First-principles data

Q: What does PBEsol0 give for Ca₄TeO₃ in Pm3̄m (remark: doubtful: it includes the strain energy of another functional's geometry)?
A: The mixing energy relative to CaO and CaTe in the Fm3̄m structure is 740.1 meV per atom.